We ran r2SCAN+rVV10 on a 4-atom Ni cluster on bare monoclinic HfO2(-111) (unreacted with the surface) (remark: this method missed its lab check) and found that its energy of the heaped or upright form less the flat-lying form is -0.06 eV.